Computed values

1. MgHfO3 (R3c, rhombohedral): GGA-PBEsol volume 11.3 Å³/atom